Q: What does RPBE ΔSCF on r²SCAN+rVV10 geometries give for an I atom (bonded to Hf; one of 2 alike) of intact adsorbed HfI4 on adsorbate-free CoSi₂(111) cut to expose an intact Si-Co-Si sandwich layer (at a coverage of 0.91/nm²) (remark: not checked against measurements; at best metastable, as a reacted form is lower)?
A: The ΔBE(I 3d5/2) vs. I bonded to Hf in HfI₄(g) (adsorbate-free surface work function Φ added) is -1.78 eV.

Task: estimate the RPBE ΔSCF on r²SCAN+rVV10 geometries result for an I atom (bonded to Si, and to W of the surface; one of 2 alike) of intact adsorbed SiH2I2 on bare W(110) (coverage 0.88 per nm²) (remark: not checked against measurements; at best metastable, as a reacted form is lower).
Answer: ΔBE(I 3d5/2) vs. I bonded to Si in SiH₂I₂(g) (adsorbate-free surface work function Φ added) -2.24 eV

Task: estimate the r²SCAN ΔSCF on r²SCAN+rVV10 geometries result for an I atom (bonded to Si of the surface) of reacted SiH2I2 (split into FH2ISi (with F from the slab, with no bond to the surface) and I (on Si)) on (2×1)-reconstructed Si(100) surface with each dimer atom capped by one F (at a coverage of 0.85/nm²) (remark: not checked against measurements; other products may be lower).
Answer: ΔBE(I 3d5/2) vs. I bonded to Si in SiH₂I₂(g) -0.90 eV, initial-state contribution to the iodine 3d5/2 chemical shift from iodine bonded to silicon in SiH₂I₂ vapour 1.00 eV and final-state relaxation contribution to the I 3d5/2 chemical shift from iodine bonded to silicon in the free SiH₂I₂ molecule -1.90 eV

Task: estimate the PBEsol ΔSCF on r²SCAN+rVV10 geometries result for an I atom (bonded to Ga; accepting an H bond from O; one of 3 alike) of intact adsorbed GaI3 on α-cristobalite SiO₂(101) with 4.9 Q³ silanols/nm² (at a coverage of 0.61/nm²) (remark: not checked against measurements).
Answer: ΔBE(I 3d5/2) vs. I bonded to Ga in GaI₃(g) -0.90 eV